DFT results

Formula; Symmetry; Case; Method; Remark; Result
zinc indium telluride (Zn5In2Te8); I-4m2, tetragonal; -; derived from a search for surface states (r2SCAN+rVV10); may differ on a face or cut of like energy; semi-local surface gap normalised to the bulk value, Eg,surf/Eg,bulk 100 %
Co13Ir2 intermetallic; P-1, triclinic; F interstitial defect; r2SCAN; -; "binding energy (BE) of one additional F atom -0.35 eV; volume change on inserting one F atom 13.2 Å^3; change in total magnetic moment of the cell on adding one F atom 0.74 Bohr magnetons"
zinc beryllium telluride (Zn3BeTe4); I-42m, tetragonal; (102) slab, slab: large; the study of adsorption in HSE06+D4 (starting from r2SCAN+rVV10's structures); -; CO adsorption energy (HSE06+D4) -0.86 eV
tantalum niobium indium carbide (TaNb3In2C2); P3m1, trigonal; -; r2SCAN+rVV10; -; average volume per atom 16 Å3/atom
Mg2Ge2As3P; C2, monoclinic; -; HSE06; -; calculated energy gap 1.8 eV
MoOsBe intermetallic; Pnma, orthorhombic; -; r2SCAN; -; "elastic shear modulus 150 GPa; Young's modulus E 382 GPa"
Zr8O2N3; C2/m, monoclinic; -; r2SCAN; -; average volume per atom 15 Å3/atom
olivine-type ZnEr2S4; -; -; DD-RSH-CAM; 4f levels left out; calculated smallest vertical gap relative to the band gap Eg, both from DD-RSH-CAM 0.00 eV
Mg2ZrIr3 intermetallic; P-3m1, trigonal; -; r2SCAN; -; formation energy -0.7 eV atom⁻¹
niobium telluride (Nb3Te); P4/nmm, tetragonal; -; r2SCAN; -; average volume per atom 21 Å3/atom
famatinite-type AlGa3As4; -; -; r2SCAN; -; formation energy -0.5 eV atom⁻¹
Ca3Au2Bi2 intermetallic; Cmmm, orthorhombic; (061) slab; r2SCAN; -; surface energy σ 0.6 J m⁻²